Simulation summary

YAgInSn [Pmmm] by r2SCAN meta-GGA => permittivity at 633 nm (ε1) -13, permittivity at 633 nm (ε2) 25
K3ScBr6 [P21/c, No. 14] by r2SCAN+rVV10 => electron density of states mass 7.8 m_e, effective density of conduction states at 300 K 5.4e+20 per cm³, distance to the next conduction band 0.00 eV, hole mass 13 m_e, hole density of states mass 15 m_e, effective density of valence states at 300 K 1.5e+21 per cm³
NaCaInBr4 [Imma, No. 74] by r2SCAN+rVV10 shifted to the HSE06 gap => onset of direct absorption at 1 per μm 4.04 eV, computed onset above band gap 0.18 eV, onset of direct absorption at 10 per μm 4.13 eV, direct absorption at 589 nm 0.00 per μm, efficiency of an ideal solar cell 0.5 μm thick by direct absorption 0.0 %
Y4RhZn2Al [R-3m, No. 166] by r2SCAN meta-GGA => reflectance (450 nm) 48 %, reflectance (550 nm) 45 %, reflectance (633 nm) 50 %, reflectance (650 nm) 50 %
CaW2B6 [Immm, No. 71] by r2SCAN meta-GGA => states at Fermi level with spin-orbit coupling 0.28 per eV per atom, cohesive energy with spin-orbit coupling 6.42 eV/atom
IrCu7Zn3 [Cm] by r2SCAN meta-GGA => formation energy 0.00 eV per atom
YCu2Zn2 [I4/mmm, No. 139] by r2SCAN meta-GGA => resistivity times mean free path along worst axis 11.4 ×10⁻¹⁶ Ω m²
Bi(SO4)F [Pnma, No. 62] by r2SCAN meta-GGA => quadrupole coupling size (S) 2.96 MHz, highest NQR line (S) 1.63 MHz, field gradient Vzz (F) 10.9 ×10²¹ V/m², field gradient's asymmetry (F) 0.23
Ca2MnTe3 [Cmcm, No. 63] by r2SCAN+rVV10 shifted to the HSE06 gap => refractive index at 589 nm (along a) 2.86, refractive index at 589 nm (along b) 2.84, refractive index at 589 nm (along c) 2.85
Rb2Li2PaSe4 [C2/m, No. 12] by r2SCAN+rVV10 => nearest neighbours (Li–Se) 2.54 Å, nearest neighbours (Pa–Se) 2.86 Å, nearest neighbours (Rb–Se) 3.49 Å
La2AgAl2 [C2/m] by r2SCAN meta-GGA => states at the Fermi level 0.74 per eV per atom
PbZnCo2F8 [P2/m] by r2SCAN+U => volume 13.4 Å³ per atom